DFT (r2SCAN) gives Mo₂ZnMnO₈ (space group P1̄) (2 + 2 superlattice) an effective mass of electrons of 1.50 m0.